DFT results

1. ordered Sn0.25Si0.75S2 in C2, no. 5: MACE-MPA-0 (machine-learned potential) ΔHf -0.57 eV/atom
2. Y4AlS3 in I4/mmm, no. 139: LDA ΔHf -1.81 eV/atom
3. Cu2TiSeTe2 in Cmc21: BEEF-vdW (remark: doubtful: it includes the strain energy of another functional's geometry) ΔHf -0.37 eV/atom
4. La4PS7 in P-4m2, no. 115: HSE06 ΔHf -1.86 eV/atom
5. NbInF3 in Pm-3m, no. 221: vdW-DF-cx (remark: doubtful: it includes the strain energy of another functional's geometry) ΔHf -1.80 eV/atom
6. AlPS2 in P2/c: HSE06 (remark: doubtful: it includes the strain energy of another functional's geometry) ΔHf -0.32 eV/atom
7. Ta6Sn2As in P-62m: r2SCAN ΔHf -0.08 eV/atom
8. orthorhombic LaLuO3: r2SCAN ΔHf -3.84 eV/atom
9. LuSiO in R-3m: LDA ΔHf -2.35 eV/atom
10. Zr3S2Se2Te2 in P3m1, no. 156, P3m1 order with 18% unlike pairs: rev-vdW-DF2 ΔHf -1.16 eV/atom
11. SrPd3B in Imma, no. 74: r2SCAN ΔHf -0.50 eV/atom
12. MnAu3Al in P21/m: PBEsol ΔHf -0.22 eV/atom